Simulation summary

compound	symmetry	system	method	remark	result
As3GaIn4Sb2	R3m	P = 3 GPa	GGA-PBEsol	without LO-TO splitting	maximum zone-center phonon frequency (no LO-TO splitting) 230 cm⁻¹
Pt2SSe2Te	P3m1	-	rVV10	without LO-TO splitting	maximum zone-center phonon frequency (no LO-TO splitting) 279 cm⁻¹
Ta2Ag3Pd	Pm	-	SevenNet-0 (machine-learned potential)	-	formation energy 0.16 eV atom⁻¹
SrPdZnGa2	I-4m2	-	GGA-PBEsol	without LO-TO splitting	maximum zone-center phonon frequency (no LO-TO splitting) 197 cm⁻¹
ordered Mo0.5W0.5O3	P-1	-	PET-OMat-S (machine-learned potential)	-	transverse elastic wave velocity in the polycrystal 2.356 km s⁻¹; Debye temperature ΘD from the average sound velocity 320.5 K
In2B5N6P	R3m	-	PET-MAD-S 1.6 (machine-learned potential)	-	volume 9.2 Å^3/atom
cubic K2SiH6	Fm-3m	-	r²SCAN	-	volume 12.9 Å^3/atom
Cl4SW	P-1	-	r2SCAN+D3(BJ)	without LO-TO splitting	maximum zone-center phonon frequency (no LO-TO splitting) 572 cm⁻¹
TaWMo2S8	P3m1	-	vdW-DF-cx	doubtful: it includes the strain energy of another functional's geometry	formation energy -1.23 eV atom⁻¹
AlHf2Nb	P4/mmm	-	GGA-PBEsol	-	volume 18.8 Å^3/atom
ordered Cd0.5Hg0.5S	Pmn21	at the lattice parameters of CdHgSe2	HISS+SOC	-	theoretical min. direct gap 1.295 eV
ScLiGa2	R-3m	-	MS2	-	theoretical bandgap 0.00 eV
C2N2S2Zn	C2/m	-	r2SCAN+rVV10	doubtful	reciprocal of the direction-averaged inverse hole effective mass 0.994 m_e
AgRh3	Cmmm	at the lattice parameters of Pd3Ag	r²SCAN	-	theoretical bandgap 0.00 eV
Mo2RhPt	P4/mmm	-	DFT-LDA	-	density of states within about 0.2 eV of the Fermi energy 0.742 states/eV per atom; mean Fermi speed 4.588 10⁵ m/s
RbLi2YCl6	R-3	+1.8% shear strain between [0001] and [1-100]	r²SCAN	-	lowest zone-center optical phonon frequency (negative if imaginary) 45.83 cm⁻¹